Simulation summary

compound & space group & case & functional & remark & work function [eV] \\
\hline
Cu3Au-type TiIr$_3$ & - & (311) slab, 3.5 Å film & r²SCAN+SOC & - & 4.65 \\
V5GaAl2 & - & (100) film, about 9 Å thick ({110} on the underlying tetragonal axes), with In for the outermost Al & SCAN+rVV10 & - & 4.59 \\
IrIn2O6 & Pnnm & (001) surface, 17.4 Å film & TASK & - & 4.68 \\
Mg$_4$In$_3$Ga$_2$ & C2/m & (001) slab, 8.9 Å film & MS-B86bl & - & 4.12 \\
TaAgS$_2$ & P6$_3$/mmc & (10-10) slab, 11.4 Å film & r²SCAN+D3(BJ)-ATM & - & 4.31 \\
CaPtGa & P-6m2 & (11-20) slab, 6.4 Å film & DFT-r2SCAN & - & 3.55 \\
YFeB & P4/nmm & (100) slab, 3.5 Å film & DFT-PBEsol & - & 3.95 \\
YbTl$_3$ & Pm-3m & (111) slab, 10.9 Å film & HSEsol & doubtful & 3.73 \\